DFT results

reaction Co(CH2CHCH2)(CO)3(g) + Al(CH3)3(g) → CoAl(s) + 3 C2H2(g) + 3 CO(g) + 4 H2(g) by r2SCAN+rVV10//rev-vdW-DF2 (remark: this method missed its lab check, putting depositions too far uphill) → electronic reaction energy 10.26 eV, reaction free energy with each gas at 1 bar (200 °C) 4.35 eV, reaction free energy with each gas at 1 bar (300 °C) 3.33 eV, reaction free energy with each gas at 1 bar (400 °C) 2.31 eV
H-capped Si(111) surface, one H per top-layer Si atom, reaction Si-H* + MoO2Cl2 → Si-MoO2Cl* + HCl (ligand exchange on a hydrogen-ended surface), 1.15 nm² cell by HSE06-D3(BJ)//r2SCAN+rVV10 (remark: not checked against measurements) → adsorption energy before reaction (negative if bound) -0.49 eV, reaction energy (from the separated reactants to the separated products) 0.30 eV, reaction energy (from the separated reactants to the adsorbed products, before desorption) 0.03 eV, desorption energy of the gaseous product 0.26 eV
N2H4 on an otherwise clean Mo(110) surface, coverage 0.89 per nm², intact by RPBE → shortest bond from adsorbate N to surface Mo 2.35 Å
regular Hf-O bond near the interface of amorphous HfO2 on monolayer MoS2, 2.1 Å into the amorphous HfO2 from interface 1, total charge 0, reaction: Hf-O + H2 → Hf-H + H-O by HISS (remark: one path at one site in one model; not checked against measurements) → energy of the initial state relative to the neutral site alone and H2 in the gas 0.49 eV, energy of the transition state relative to the neutral site alone and H2 in the gas 1.22 eV, energy of the final state relative to the neutral site alone and H2 in the gas 0.90 eV
CCCHCHCHCC on Ru(10-15) by rev-vdW-DF2 → net Bader charge on the adsorbate -1.34 e, work function change on adsorption (one adsorbate per 1.35 nm²) -0.29 eV, highest harmonic wavenumber of the adsorbate 3078 cm-1
adsorbate-free Cu(111) surface, ordered monolayer of the phosphonic acid C10H6F17O3P (R-PO(OH)2 → RPO3H* + ½ H2, R = 1H,1H,2H,2H-perfluorodecyl) by r2SCAN+rVV10 on rev-vdW-DF2 geometries (remark: this kind of calculation missed its lab check) → packing density with the lowest energy per molecule (out of 2.6, 3.04 and 3.64) 3.64 molecules/nm²
amorphous Si3N4 with 4.3 NH2 and 4.3 NH per nm², reaction [C4H7O2]* + HfCl4 → Cl* + [C4H7O2]HfCl3 at a full inhibitor layer of butanoic acid (bound by nPrCOOH + NH2* → C4H7O2* + NH3; 4.3 per nm²), less one molecule per cell,, 1.16 nm² cell by ωB97M-V//r2SCAN+rVV10 (remark: not checked against measurements; its edge-sharing tetrahedra may be unusually reactive; one patch of a glass that a learned potential made; the slab has a lower form) → reaction energy (from the separated reactants to the adsorbed products) -0.92 eV, reaction energy (from the separated reactants to the separated products) 0.43 eV
alpha-bismuth telluride, chlorine interstitial, with the pure elements as reservoirs by r2SCAN+rVV10 with HSE06 band edges (remark: a lower state may be missing; not converged with the cell's size; not checked against measurements) → formation energy with Fermi level in mid gap 0.43 eV, most stable charge with Fermi level in mid gap -1 e